Simulation summary

When Rb2PdCl2FBr (Amm2, no. 38) is calculated with PBEsol, the GH is 7.96 GPa, the Young's modulus E in the Hill approximation is 19.96 GPa, the maximum zone-centre vibrational frequency of the computational cell is 417.1 cm⁻¹, the ν_VRH is 0.254, the longitudinal wave speed cL in a polycrystal is 2.575 km/s and the polycrystalline transverse sound velocity is 1.478 km/s.
We ran PET-MAD-S 1.6 (machine-learned potential) on Ca2MgS3 (P-3m1) and found that its GH is 41.94 GPa, its Young's modulus E in the Hill approximation is 103.9 GPa, its elastic stiffness c11 is 117.1 GPa, its elastic stiffness c12 is 39.91 GPa, its elastic stiffness c13 is 40.24 GPa and its elastic stiffness c33 is 121.2 GPa.
When B5P4Sb (Imm2, no. 44) is calculated with GFN1-xTB (tight binding), the GH is 121.7 GPa, the Young's modulus E in the Hill approximation is 288.6 GPa, the ν_VRH is 0.185, the Vickers hardness predicted by an empirical model is 18.38 GPa, the longitudinal wave speed cL in a polycrystal is 8.983 km/s and the polycrystalline transverse sound velocity is 5.583 km/s.
We ran PET-OMAD-S+D3(BJ) (machine-learned potential) on YSc2AlInN5 (Cm, no. 8) and found that its GH is 125.0 GPa, its Young's modulus E in the Hill approximation is 308.6 GPa, its maximum zone-centre vibrational frequency of the computational cell is 652.8 cm⁻¹, its ν_VRH is 0.234, its longitudinal wave speed cL in a polycrystal is 7.910 km/s and its polycrystalline transverse sound velocity is 4.662 km/s.
When molybdenum diarsenide (C2/m, no. 12) (initialized in the C2 phase) is calculated with PET-OMAD-S (machine-learned potential), the GH is 83.85 GPa, the Young's modulus E in the Hill approximation is 210.7 GPa, the energy relative to the C2/m phase is 0.00 meV atom⁻¹, the ν_VRH is 0.256, the longitudinal wave speed cL in a polycrystal is 5.578 km/s and the polycrystalline transverse sound velocity is 3.193 km/s.
When Sc3MoSn2N2 (P3m1, no. 156) is calculated with MACE-MPA-0 (machine-learned potential), the GH is 64.97 GPa, the Young's modulus E in the Hill approximation is 163.1 GPa, the elastic stiffness c11 is 196.0 GPa, the elastic stiffness c12 is 74.75 GPa, the elastic stiffness c13 is 63.52 GPa and the elastic stiffness c33 is 202.2 GPa.
We ran PET-MAD-S 1.6 (machine-learned potential) on LiAuTe (P6_3mc, no. 186) and found that its GH is 11.88 GPa, its Young's modulus E in the Hill approximation is 33.15 GPa, its elastic stiffness c11 is 75.44 GPa, its elastic stiffness c12 is 55.04 GPa, its elastic stiffness c13 is 29.65 GPa and its elastic stiffness c33 is 95.27 GPa.
We ran PBEsol on Ba3GeO (Pm-3m) and found that its GH is 26.98 GPa, its Young's modulus E in the Hill approximation is 66.78 GPa, its elastic stiffness c11 is 83.86 GPa, its elastic stiffness c12 is 21.69 GPa, its elastic stiffness c44 is 24.54 GPa and its ν_VRH is 0.238.
We ran PET-OMat-S (machine-learned potential) on NbNiCo4 (F-43m) and found that its GH is 75.45 GPa, its Young's modulus E in the Hill approximation is 199.3 GPa, its elastic stiffness c11 is 275.0 GPa, its elastic stiffness c12 is 140.4 GPa, its elastic stiffness c44 is 81.45 GPa and its ν_VRH is 0.321.
When Zr3Sc3Ru2Au4 (I4/mmm, no. 139) is calculated with MACE-MPA-0 (machine-learned potential), the GH is 41.16 GPa, the Young's modulus E in the Hill approximation is 110.8 GPa, the elastic stiffness c11 is 172.8 GPa, the elastic stiffness c12 is 82.45 GPa, the elastic stiffness c13 is 103.8 GPa and the elastic stiffness c33 is 154.6 GPa.
When TaPtAl (F-43m, no. 216) is calculated with LDA, the GH is 86.15 GPa, the Young's modulus E in the Hill approximation is 225.5 GPa, the elastic stiffness c11 is 283.9 GPa, the elastic stiffness c12 is 152.7 GPa and the elastic stiffness c44 is 103.4 GPa.
When BaAu3Si (Pm-3m, no. 221) is calculated with PET-MAD-S 1.6 (machine-learned potential), the GH is 12.47 GPa, the Young's modulus E in the Hill approximation is 35.03 GPa, the energy relative to the I4mm phase is 57.55 meV atom⁻¹ and the ν_VRH is 0.405.
When Ba2HfS2Te2 (I4/mmm, no. 139) is calculated with PET-OMat-S (machine-learned potential), the GH is 22.56 GPa, the Young's modulus E in the Hill approximation is 57.69 GPa, the elastic stiffness c11 is 100.3 GPa, the elastic stiffness c12 is 35.49 GPa, the elastic stiffness c13 is 16.49 GPa and the elastic stiffness c33 is 66.59 GPa.
When tantalum monoboride (Cmcm, no. 63) is calculated with PET-OMAD-S (machine-learned potential), the GH is 198.7 GPa, the Young's modulus E in the Hill approximation is 477.4 GPa, the ν_VRH is 0.201, the longitudinal wave speed cL in a polycrystal is 6.091 km/s, the polycrystalline transverse sound velocity is 3.725 km/s and the θD from elastic constants is 548.6 K.
When ZnHgSe2 (Cm, no. 8) is calculated with PET-MAD-S 1.6 (machine-learned potential), the GH is 20.66 GPa, the Young's modulus E in the Hill approximation is 54.84 GPa, the maximum zone-centre vibrational frequency of the computational cell is 211.9 cm⁻¹, the ν_VRH is 0.327, the longitudinal wave speed cL in a polycrystal is 3.446 km/s and the polycrystalline transverse sound velocity is 1.746 km/s.
We ran PET-OMAD-S (machine-learned potential) on InBiTe2 (R3m, no. 160) and found that its GH is 11.53 GPa, its Young's modulus E in the Hill approximation is 30.50 GPa, its elastic stiffness c11 is 36.21 GPa, its elastic stiffness c12 is 20.43 GPa, its elastic stiffness c13 is 24.79 GPa and its elastic stiffness c33 is 50.48 GPa.